According to CCSD(T)//ωB97X-D3(BJ), the gas-phase dissociation ZrCl(OEt) → Zr(OEt) + Cl (remark: not checked against measurements; a ground state's spin is unsure) has a bond strength (BDE, 0 K) of 4.98 eV.
According to PBE0-D3(BJ)//ωB97X-D3(BJ), the gas-phase dissociation TiCl2(NH3) → TiCl(NH3) + Cl (remark: not checked against measurements; a ground state's spin is unsure) has a bond strength (BDE, 0 K) of 5.11 eV.
At the ωB97M-V//ωB97X-D3(BJ) level, the gas-phase dissociation Ni(dmamp) → Ni + dmamp (dmamp: 1-dimethylamino-2-methyl-2-propoxo) (remark: not checked against measurements; the double hybrid and the other functionals disagree) shows a bond strength (BDE, 0 K) of 3.75 eV.
According to ωB97M-V//ωB97X-D3(BJ), the gas-phase dissociation CoCl2(PH3) → CoCl(PH3) + Cl (remark: not checked against measurements) has a bond strength (BDE, 0 K) of 3.43 eV.
According to ωB97M-V//ωB97X-D3(BJ), gas-phase In(NH2)3 fragmentation yielding In(NH2)2 and NH2 (remark: not checked against measurements) has a bond strength (BDE, 0 K) of 3.08 eV.
At the ωB97M-V//ωB97X-D3(BJ) level, gas-phase RuO(OH)2 fragmentation yielding RuO(OH) and OH (remark: not checked against measurements; a ground state's spin is unsure) shows a bond strength (BDE, 0 K) of 3.27 eV.
According to B2GP-PLYP-D3(BJ)//ωB97X-D3(BJ), gas-phase Ti(GeH3)Cl3 fragmentation yielding TiCl3 and GeH3 (remark: not checked against measurements) has a bond strength (BDE, 0 K) of 1.88 eV.
At the ωB97M-V//ωB97X-D3(BJ) level, the gas-phase dissociation ScCl3(NHMe2) → ScCl2(NHMe2) + Cl (remark: not checked against measurements) shows a bond strength (BDE, 0 K) of 5.33 eV.